{"compound": "Si(100)(2×1) with 0.5 ML OH and 0.5 ML H paired on each dimer, with OH confined to one side of the row", "system": "B atom (bonded to 3 C, and to O of the surface) of intact adsorbed BMe3, adsorption density 0.85 nm⁻²", "method": "r2SCAN+rVV10", "remark": "the surface is metastable, as it has a lower form", "shortest bond length B-C [Å]": 1.60, "longest bond length B-C [Å]": 1.61, "bond length B-O (to the surface) [Å]": 1.76, "height above the adsorbate-free surface's top heavy atom [Å]": 1.4}